Simulation summary

Within PBE, Pb4SSe3 in P4/mmm (-3% uniaxial strain along [001]) is found to have a minimum optical phonon frequency ω_min at the Γ point (imaginary modes negative) of -39.57 1/cm.
ZnS in P6₃/mmc (on the lattice of NiS) was studied in CHGNet 0.3.0 (machine-learned potential), where its minimum optical phonon frequency ω_min at the Γ point (imaginary modes negative) equals 149.3 1/cm.
Within MACE-MPA-0 (machine-learned potential), Ba₂CaSn₃O₉ in P4/mmm is found to have a minimum optical phonon frequency ω_min at the Γ point (imaginary modes negative) of -126.3 1/cm.
Ca2Ag2CTe in P-6m2 was studied in PET-OMat-S (machine-learned potential), where its minimum optical phonon frequency ω_min at the Γ point (imaginary modes negative) equals -84.84 1/cm.